DFT results

PBEsol on r²SCAN geometries gives an extra Sn atom in amorphous WSi2 (relaxed from the largest voids, mean over sites) (remark: the same calculation in r2SCAN missed its lab check; a learned potential made the glass; a lower path may be missing; single hops understate the barrier to diffusion) a lowest single-hop migration barrier of 1.02 eV and an E_sol at the saddle point of the easiest hop, referenced to bulk Sn of 2.04 eV.

RPBE on r²SCAN geometries predicts that an extra P atom in amorphous Ti35Al15N50 (relaxed from the largest voids, mean over sites) (remark: the same calculation in r2SCAN missed its lab check; a learned potential made the glass; other atoms move most in some hops; some hops don't start from their lowest state; single hops understate the barrier to diffusion) has a lowest single-hop migration barrier of 1.37 eV and an E_sol at the saddle point of the easiest hop, referenced to bulk P of 1.50 eV.

RPBE on r²SCAN geometries gives interstitial Pt in amorphous Hf41Si11N48 (relaxed from the largest voids, mean over sites) (remark: the same calculation in r2SCAN missed its lab check; a learned potential made the glass; single hops understate the barrier to diffusion) a lowest single-hop migration barrier of 1.26 eV and an E_sol at the saddle point of the easiest hop, referenced to bulk Pt of 0.50 eV.

RPBE on r²SCAN geometries gives interstitial Li in amorphous ZrB2 (relaxed from the largest voids, mean over sites) (remark: the same calculation in r2SCAN missed its lab check; a learned potential made the glass; single hops understate the barrier to diffusion) a lowest single-hop migration barrier of 1.73 eV and an E_sol at the saddle point of the easiest hop, referenced to bulk Li of 2.05 eV.

PBEsol on r²SCAN geometries gives interstitial Ga in amorphous NbN (relaxed from the largest voids, mean over sites) (remark: the same calculation in r2SCAN missed its lab check; a learned potential made the glass; other atoms move most in some hops; single hops understate the barrier to diffusion) a lowest single-hop migration barrier of 2.08 eV.

r2SCAN gives interstitial Pt in amorphous Ni55W45 (relaxed from the largest voids, mean over sites) (remark: this method missed its lab check; a learned potential made the glass; other atoms move most in some hops; single hops understate the barrier to diffusion) a lowest single-hop migration barrier of 2.27 eV.

PBEsol on r²SCAN geometries predicts that interstitial Li in amorphous TaB2 (relaxed from the largest voids, mean over sites) (remark: the same calculation in r2SCAN missed its lab check; a learned potential made the glass; other atoms move most in some hops; the glass settled further at some sites; single hops understate the barrier to diffusion) has a lowest single-hop migration barrier of 2.45 eV and an E_sol at the saddle point of the easiest hop, referenced to bulk Li of 2.16 eV.

RPBE on r²SCAN geometries predicts that interstitial Pt in amorphous Ta50N32O18 (relaxed from the largest voids, mean over sites) (remark: the same calculation in r2SCAN missed its lab check; a learned potential made the glass; other atoms move most in some hops; the glass settled further at some sites; single hops understate the barrier to diffusion) has a lowest single-hop migration barrier of 1.72 eV and an E_sol at the saddle point of the easiest hop, referenced to bulk Pt of 2.28 eV.